1. AgS3Ta (Cmcm, no. 63): DFT (r2SCAN) L* (CIELAB colour) 66, a* value 0.00, yellowness (b*) -2, chroma in the CIE L*a*b* colour space 2
2. Cd4Pd13Pr6 (Im-3m, no. 229): DFT (r2SCAN) L* (CIELAB colour) 78, a* value 0.00, yellowness (b*) 1, chroma in the CIE L*a*b* colour space 1
3. AgCu3 (R-3m, no. 166): DFT (r2SCAN) L* (CIELAB colour) 86, a* value 1, yellowness (b*) 11, chroma in the CIE L*a*b* colour space 11
4. GaGeRh4Sc2 (P4/mmm, no. 123): DFT (r2SCAN) L* (CIELAB colour) 73, a* value 3, yellowness (b*) 8, chroma in the CIE L*a*b* colour space 8
5. Mg2Pd5 (C2/c, no. 15): DFT (r2SCAN) L* (CIELAB colour) 82, a* value 0.00, yellowness (b*) 3, chroma in the CIE L*a*b* colour space 3
6. Al4Pd3Ru (P4/mmm, no. 123): DFT (r2SCAN) L* (CIELAB colour) 77, a* value -4, yellowness (b*) 19, chroma in the CIE L*a*b* colour space 19
7. Pd4Se8Sn (F-43m, no. 216): DFT (r2SCAN) L* (CIELAB colour) 74, a* value -7, yellowness (b*) 7, chroma in the CIE L*a*b* colour space 10
8. Ca2GaP3Pd7 (I-4m2, no. 119): DFT (r2SCAN) L* (CIELAB colour) 77, a* value -3, yellowness (b*) 6, chroma in the CIE L*a*b* colour space 6
9. CaFe3Si2 (P63/mmc, no. 194): DFT (r2SCAN) L* (CIELAB colour) 76, a* value 5, yellowness (b*) 6, chroma in the CIE L*a*b* colour space 8
10. Y2CoIrAl4 (Amm2): DFT (r2SCAN) L* (CIELAB colour) 77, a* value 1, yellowness (b*) 0.00, chroma in the CIE L*a*b* colour space 1
11. Pt3CuBe2 (P4/mmm): DFT (r2SCAN) L* (CIELAB colour) 79, a* value -1, yellowness (b*) -2, chroma in the CIE L*a*b* colour space 2
12. Hf2ScZr3 (P-62m, no. 189): DFT (r2SCAN) L* (CIELAB colour) 82, a* value -1, yellowness (b*) 3, chroma in the CIE L*a*b* colour space 3
13. B6CuSc2 (Pbam, no. 55): DFT (r2SCAN) L* (CIELAB colour) 72, a* value 0.00, yellowness (b*) 4, chroma in the CIE L*a*b* colour space 4
14. CuO4Pd2 (Fd-3m, no. 227): r2SCAN+U L* (CIELAB colour) 79, a* value -11, yellowness (b*) 18, chroma in the CIE L*a*b* colour space 21
15. AlMoV6 (Amm2, no. 38): DFT (r2SCAN) L* (CIELAB colour) 79, a* value 4, yellowness (b*) 0.00, chroma in the CIE L*a*b* colour space 4
16. B4Ca2Ir3Rh3 (P2/m, no. 10): DFT (r2SCAN) L* (CIELAB colour) 74, a* value -4, yellowness (b*) 5, chroma in the CIE L*a*b* colour space 7